With PET-OMAD-S (machine-learned potential), we obtain for SrP₄ [P2₁/c, no. 14] a modulus of rigidity (Hill average) of 17.78 GPa, a Hill-averaged Young's modulus of 46.89 GPa, a polycrystalline Poisson's ratio ν (Hill average) of 0.319, an aggregate compressional wave velocity V_P of 4.829 km s⁻¹, a polycrystalline transverse sound velocity of 2.490 km s⁻¹ and a Debye temperature from elastic constants of 285.8 K.
Calculations on Ba2CuO2F [R-3m] with PET-OMAD-S (machine-learned potential) yield a modulus of rigidity (Hill average) of 14.92 GPa, a Hill-averaged Young's modulus of 40.82 GPa, an elastic stiffness coefficient c11 of 83.85 GPa, an elastic stiffness coefficient c12 of 52.94 GPa, an elastic stiffness coefficient c13 of 35.41 GPa and an elastic stiffness coefficient c33 of 62.78 GPa.
With DFT-PBEsol, we obtain for FrRuF₆ [R-3m, no. 166] a modulus of rigidity (Hill average) of 5.08 GPa, a Hill-averaged Young's modulus of 13.41 GPa, an elastic stiffness coefficient c11 of 22.71 GPa, an elastic stiffness coefficient c12 of 9.41 GPa, an elastic stiffness coefficient c13 of 5.36 GPa and an elastic stiffness coefficient c33 of 25.99 GPa.
With PET-OMat-S (machine-learned potential), we obtain for MgSmZn [P-62m, no. 189] a modulus of rigidity (Hill average) of 15.14 GPa, a Hill-averaged Young's modulus of 41.13 GPa, an elastic stiffness coefficient c11 of 67.50 GPa, an elastic stiffness coefficient c12 of 32.90 GPa, an elastic stiffness coefficient c13 of 46.20 GPa and an elastic stiffness coefficient c33 of 51.55 GPa.
Calculations on CsZnGaF₆ [P312, no. 149] with DFT-PBEsol yield a modulus of rigidity (Hill average) of 14.21 GPa, a Hill-averaged Young's modulus of 37.78 GPa, an elastic stiffness coefficient c11 of 72.93 GPa, an elastic stiffness coefficient c12 of 39.30 GPa and an elastic stiffness coefficient c13 of 20.76 GPa.
Calculations on YTeH [P-6m2, no. 187] with SevenNet-0+D3(BJ) (machine-learned potential) yield a modulus of rigidity (Hill average) of 46.38 GPa, a Hill-averaged Young's modulus of 114.0 GPa, an elastic stiffness coefficient c11 of 122.8 GPa, an elastic stiffness coefficient c12 of 31.92 GPa, an elastic stiffness coefficient c13 of 43.93 GPa and an elastic stiffness coefficient c33 of 150.6 GPa.
With DFT-PBEsol, we obtain for Al3PAsSb [Cm] a modulus of rigidity (Hill average) of 36.98 GPa, a Hill-averaged Young's modulus of 94.15 GPa, a polycrystalline Poisson's ratio ν (Hill average) of 0.273, a calculated Vickers hardness (empirical relation) of 5.583 GPa and an aggregate compressional wave velocity V_P of 5.765 km s⁻¹.
Calculations on Lu₂MnCo₂ [Immm, no. 71] with DFT-r2SCAN (remark: doubtful) yield a modulus of rigidity (Hill average) of 32.30 GPa, a Hill-averaged Young's modulus of 86.67 GPa, a polycrystalline Poisson's ratio ν (Hill average) of 0.342, an aggregate compressional wave velocity V_P of 3.668 km s⁻¹, a polycrystalline transverse sound velocity of 1.799 km s⁻¹ and a Debye temperature from elastic constants of 232.2 K.
With PET-OMat-S+D3(BJ) (machine-learned potential), we obtain for Rh4Bi4SeS3 [R3] a modulus of rigidity (Hill average) of 57.20 GPa, a Hill-averaged Young's modulus of 148.0 GPa, a max. Γ phonon freq. (computed cell) of 301.4 cm⁻¹, a RhBiSe–RhBiS mixing energy (P213 endmembers as reference) of 7.150 meV atom⁻¹, a polycrystalline Poisson's ratio ν (Hill average) of 0.294 and an aggregate compressional wave velocity V_P of 4.429 km s⁻¹.
With DFT-PBEsol, we obtain for Na₄H₂O₂BrCl [Pm, no. 6] a modulus of rigidity (Hill average) of 10.48 GPa, a Hill-averaged Young's modulus of 27.79 GPa, a max. Γ phonon freq. (computed cell) of 3623 cm⁻¹, a Na₂HOBr–Na₂HOCl mixing energy (P21/m endmembers as reference) of 2.679 meV atom⁻¹, a polycrystalline Poisson's ratio ν (Hill average) of 0.326 and an aggregate compressional wave velocity V_P of 4.002 km s⁻¹.
Calculations on TiNbWN3 [Cm] with PET-OMAD-S (machine-learned potential) yield a modulus of rigidity (Hill average) of 210.4 GPa, a Hill-averaged Young's modulus of 514.5 GPa, a polycrystalline Poisson's ratio ν (Hill average) of 0.223, an aggregate compressional wave velocity V_P of 7.632 km s⁻¹, a polycrystalline transverse sound velocity of 4.559 km s⁻¹ and a Debye temperature from elastic constants of 696.8 K.
With PET-OMAD-S (machine-learned potential), we obtain for SrMgCu2Si2 [P-3m1] a modulus of rigidity (Hill average) of 47.04 GPa, a Hill-averaged Young's modulus of 115.1 GPa, an elastic stiffness coefficient c11 of 164.4 GPa, an elastic stiffness coefficient c12 of 41.95 GPa, an elastic stiffness coefficient c13 of 30.69 GPa and an elastic stiffness coefficient c33 of 105.9 GPa.
Calculations on GaAlPBi [Pmm2, no. 25] with PET-MAD-S 1.6 (machine-learned potential) yield a modulus of rigidity (Hill average) of 31.23 GPa, a Hill-averaged Young's modulus of 79.29 GPa, a polycrystalline Poisson's ratio ν (Hill average) of 0.269, an aggregate compressional wave velocity V_P of 4.270 km s⁻¹, a polycrystalline transverse sound velocity of 2.400 km s⁻¹ and a Debye temperature from elastic constants of 269.1 K.
With PET-OMAD-S (machine-learned potential), we obtain for Sr3CaSb4N4 [Cm] a modulus of rigidity (Hill average) of 27.06 GPa, a Hill-averaged Young's modulus of 68.53 GPa, a max. Γ phonon freq. (computed cell) of 649.6 cm⁻¹, a CaSbN–SrSbN mixing energy (P21/m endmembers as reference) of 8.530 meV atom⁻¹, a polycrystalline Poisson's ratio ν (Hill average) of 0.266 and an aggregate compressional wave velocity V_P of 4.046 km s⁻¹.
Calculations on LuInC₃N₆ [R3c, no. 161] with CAM-B3LYP yield a modulus of rigidity (Hill average) of 30.46 GPa, a Hill-averaged Young's modulus of 81.71 GPa, a max. Γ phonon freq. (computed cell) of 2318 cm⁻¹, a Lu₂C₃N₆–In₂C₃N₆ mixing energy (R-3c endmembers as reference) of 8.250 meV atom⁻¹, a polycrystalline Poisson's ratio ν (Hill average) of 0.341 and an aggregate compressional wave velocity V_P of 5.499 km s⁻¹.
Calculations on Zr₂IrNi₃ [R-3m, no. 166] with SevenNet-0 (machine-learned potential) yield a modulus of rigidity (Hill average) of 48.79 GPa, a Hill-averaged Young's modulus of 134.4 GPa, an elastic stiffness coefficient c11 of 267.7 GPa, an elastic stiffness coefficient c12 of 155.2 GPa, an elastic stiffness coefficient c13 of 140.9 GPa and an elastic stiffness coefficient c33 of 238.0 GPa.
Calculations on Ge4SnSi2C [Pm] with MACE-MPA-0 (machine-learned potential) (remark: doubtful: it relaxed to a cell whose proportions differ from the given one's by over 8%) yield a modulus of rigidity (Hill average) of 23.03 GPa, a Hill-averaged Young's modulus of 61.96 GPa, a max. Γ phonon freq. (computed cell) of 466.1 cm⁻¹, a Ge₄Si₃C–Ge₄Sn₃C mixing energy (Pm endmembers as reference) of 30.27 meV atom⁻¹, a polycrystalline Poisson's ratio ν (Hill average) of 0.345 and a calculated Vickers hardness (empirical relation) of 3.478 GPa.
With PET-OMAD-S (machine-learned potential), we obtain for ScInTe₂ [R-3m, no. 166] a modulus of rigidity (Hill average) of 23.52 GPa, a Hill-averaged Young's modulus of 57.76 GPa, an elastic stiffness coefficient c11 of 64.45 GPa, an elastic stiffness coefficient c12 of 16.60 GPa, an elastic stiffness coefficient c13 of 24.86 GPa and an elastic stiffness coefficient c33 of 56.77 GPa.
With SevenNet-0 (machine-learned potential), we obtain for NbAuLi [Cmme] (remark: doubtful: it relaxed to a cell whose proportions differ from the given one's by over 8%) a modulus of rigidity (Hill average) of 12.87 GPa, a Hill-averaged Young's modulus of 36.38 GPa, an elastic stiffness coefficient c11 of 70.59 GPa, an elastic stiffness coefficient c12 of 67.75 GPa, an elastic stiffness coefficient c13 of 67.98 GPa and an elastic stiffness coefficient c33 of 85.47 GPa.
Calculations on Ga₇P₂As₂Sb₃ [I-4m2, no. 119] with PET-MAD-S 1.6 (machine-learned potential) yield a modulus of rigidity (Hill average) of 38.13 GPa, a Hill-averaged Young's modulus of 94.45 GPa, an elastic stiffness coefficient c11 of 117.9 GPa, an elastic stiffness coefficient c12 of 20.13 GPa, an elastic stiffness coefficient c13 of 42.42 GPa and an elastic stiffness coefficient c33 of 96.28 GPa.
With SevenNet-l3i5 (machine-learned potential), we obtain for Ir2CoAl3 [P-3m1] a modulus of rigidity (Hill average) of 61.20 GPa, a Hill-averaged Young's modulus of 168.7 GPa, an elastic stiffness coefficient c11 of 324.6 GPa, an elastic stiffness coefficient c12 of 183.0 GPa, an elastic stiffness coefficient c13 of 173.8 GPa and an elastic stiffness coefficient c33 of 373.1 GPa.
Calculations on TiRuAuPt [Pmmm, no. 47] with MACE-MPA-0 (machine-learned potential) yield a modulus of rigidity (Hill average) of 95.30 GPa, a Hill-averaged Young's modulus of 250.6 GPa, a polycrystalline Poisson's ratio ν (Hill average) of 0.315, an aggregate compressional wave velocity V_P of 4.918 km s⁻¹, a polycrystalline transverse sound velocity of 2.557 km s⁻¹ and a Debye temperature from elastic constants of 342.4 K.
With SevenNet-0 (machine-learned potential), we obtain for Ta2SbAsO10 [P-4] a modulus of rigidity (Hill average) of 48.34 GPa, a Hill-averaged Young's modulus of 115.1 GPa, a max. Γ phonon freq. (computed cell) of 927.8 cm⁻¹, a TaAsO₅–TaSbO₅ mixing energy (P4/n endmembers as reference) of 12.16 meV atom⁻¹, a polycrystalline Poisson's ratio ν (Hill average) of 0.190 and an aggregate compressional wave velocity V_P of 4.461 km s⁻¹.
Calculations on SrAl₂Sb₂ [R-3m, no. 166] with PET-OMat-S (machine-learned potential) yield a modulus of rigidity (Hill average) of 26.27 GPa, a Hill-averaged Young's modulus of 65.25 GPa, an elastic stiffness coefficient c11 of 84.66 GPa, an elastic stiffness coefficient c12 of 21.71 GPa, an elastic stiffness coefficient c13 of 25.66 GPa and an elastic stiffness coefficient c33 of 65.25 GPa.